Calculated properties

ReF6 + HCOOH → Re(HCOO)F5 + HF (gas-phase protonolysis) was studied in PBE0-D3(BJ)//ωB97X-D3(BJ) (remark: the same calculation in ωB97M-V missed its lab check on transition metals' reaction enthalpies; strong spin-orbit coupling is left out), where its reaction enthalpy at 298 K equals 26.1 kJ/mol.
the oxidative addition Pt(CH3)2(g) + PH3(g) → PtH(CH3)2(PH2)(g) was studied in PW6B95-D3(BJ)//ωB97X-D3(BJ) (remark: the same calculation in ωB97M-V missed its lab check on transition metals' reaction enthalpies; a species has a lower, rearranged form; strong spin-orbit coupling is left out; a species is a high-lying triplet, not what would really form), where its reaction enthalpy at 298 K equals 69.0 kJ/mol.
Within r²SCAN-D4//ωB97X-D3(BJ), the gas-phase protolysis SiH2I2 + CH3CH(CH3)OH → SiH2IOCH(CH3)2 + HI is found to have a reaction enthalpy at 298 K of -29.2 kJ/mol.
Within r²SCAN-D4//ωB97X-D3(BJ), NbH2Cl3 + H2 → NbH3Cl2 + HCl (gas-phase protonolysis) (remark: the same calculation in ωB97M-V missed its lab check on transition metals' reaction enthalpies) is found to have a reaction enthalpy at 298 K of 131.4 kJ/mol.
the bimolecular gas-phase exchange NiCl2 + Ga(CH3)3 → Ni(CH3)Cl + Ga(CH3)2Cl was studied in ωB97M-V//ωB97X-D3(BJ) (remark: not checked against measurements), where its reaction enthalpy at 298 K equals 7.2 kJ/mol, its Gibbs energy of reaction at 100 °C and 1 bar equals -2.5 kJ/mol, its Gibbs energy of reaction at 200 °C and 1 bar equals -5.5 kJ/mol, its Gibbs energy of reaction at 300 °C and 1 bar equals -8.5 kJ/mol and its Gibbs energy of reaction at 400 °C and 1 bar equals -11.4 kJ/mol.
the gas-phase reaction Hf(MeCp)2(CH3)2 + Si(OH)2(OSiH3)2 → Hf(OSi(OH)(OSiH3)2)(MeCp)2(CH3) + CH4 (second reactant: a molecular model of a geminal silanol; surface modeled: silica) was studied in ωB97M-V//ωB97X-D3(BJ) (remark: not checked against measurements), where its reaction enthalpy at 298 K equals -213.9 kJ/mol, its Gibbs energy of reaction at 100 °C and 1 bar equals -187.0 kJ/mol, its Gibbs energy of reaction at 200 °C and 1 bar equals -178.5 kJ/mol, its Gibbs energy of reaction at 300 °C and 1 bar equals -169.7 kJ/mol and its Gibbs energy of reaction at 400 °C and 1 bar equals -160.6 kJ/mol.
the gas-phase oxidative addition NbHCp2 + H2O → NbH2Cp2(OH) was studied in PBE0-D3(BJ)//ωB97X-D3(BJ) (remark: the same calculation in ωB97M-V missed its lab check on transition metals' reaction enthalpies), where its reaction enthalpy at 298 K equals -73.9 kJ/mol.
the gas-phase ligand exchange Rh(acac)(cod) + Al(CH3)2Cl → Rh(cod)Cl + Al(acac)(CH3)2 (acac: acetylacetonate, cod: 1,5-cyclooctadiene) was studied in PW6B95-D3(BJ)//ωB97X-D3(BJ) (remark: not checked against measurements), where its reaction enthalpy at 298 K equals -49.8 kJ/mol.
the gas-phase protolysis MoHCp(CO)3 + N2H4 → Mo(NH2NH)Cp(CO)3 + H2 was studied in r²SCAN-D4//ωB97X-D3(BJ) (remark: the same calculation in ωB97M-V missed its lab check on transition metals' reaction enthalpies), where its reaction enthalpy at 298 K equals 63.4 kJ/mol.
the oxidative addition PtCl2(CO)(g) + GeH4(g) → PtH(GeH3)Cl2(CO)(g) was studied in PBE0-D3(BJ)//ωB97X-D3(BJ) (remark: the same calculation in ωB97M-V missed its lab check on transition metals' reaction enthalpies; a species has a lower, rearranged form; the bond is only partly broken in the product), where its reaction enthalpy at 298 K equals -124.9 kJ/mol.
Within PBE0-D3(BJ)//ωB97X-D3(BJ), the bimolecular gas-phase exchange RuF5 + TiCl4 → RuClF4 + TiCl3F (remark: not checked against measurements) is found to have a reaction enthalpy at 298 K of -85.8 kJ/mol.
Within ωB97M-V//ωB97X-D3(BJ), the gas-phase abstraction Ru(p-cymene)(1,3-cyclohexadiene) + CH3 → Ru(cyclo[C(CH(CH3)2)CHCHC(CH2)CHCH])(1,3-cyclohexadiene) + CH4 (chd: 1,3-cyclohexadiene, cymene: p-cymene) (remark: this method missed its lab check on transition metals' reaction enthalpies) is found to have a reaction enthalpy at 298 K of -53.9 kJ/mol, a Gibbs energy of reaction at 100 °C and 1 bar of -51.2 kJ/mol, a Gibbs energy of reaction at 200 °C and 1 bar of -50.3 kJ/mol, a Gibbs energy of reaction at 300 °C and 1 bar of -49.3 kJ/mol and a Gibbs energy of reaction at 400 °C and 1 bar of -48.2 kJ/mol.
the gas-phase protolysis Ta(CH3)(NH2)2Cl2 + NH3 → Ta(NH2)3Cl2 + CH4 was studied in r²SCAN-D4//ωB97X-D3(BJ) (remark: the same calculation in ωB97M-V missed its lab check on transition metals' reaction enthalpies), where its reaction enthalpy at 298 K equals -109.4 kJ/mol.
Within PW6B95-D3(BJ)//ωB97X-D3(BJ), the gas-phase reaction of WBr5 with (CH3)3CNH2 to form W((CH3)3CNH)Br4 by proton transfer and HBr elimination (remark: the same calculation in ωB97M-V missed its lab check on transition metals' reaction enthalpies; strong spin-orbit coupling is left out) is found to have a reaction enthalpy at 298 K of -12.4 kJ/mol.
Within r²SCAN-D4//ωB97X-D3(BJ), the gas-phase abstraction Ru(PhEt)(chd) + F → Ru(cyclo[C(CH2CH2)CHCHCHCHCH])(chd) + HF (PhEt: ethylbenzene, chd: 1,3-cyclohexadiene) (remark: the same calculation in ωB97M-V missed its lab check on transition metals' reaction enthalpies) is found to have a reaction enthalpy at 298 K of -152.9 kJ/mol.
the gas-phase protolysis MnCp2 + HI → MnCpI + CpH was studied in ωB97M-V//ωB97X-D3(BJ) (remark: this method missed its lab check on transition metals' reaction enthalpies; a ground state's spin is unsure), where its reaction enthalpy at 298 K equals -63.2 kJ/mol, its Gibbs energy of reaction at 100 °C and 1 bar equals -68.9 kJ/mol, its Gibbs energy of reaction at 200 °C and 1 bar equals -70.7 kJ/mol, its Gibbs energy of reaction at 300 °C and 1 bar equals -72.4 kJ/mol and its Gibbs energy of reaction at 400 °C and 1 bar equals -74.0 kJ/mol.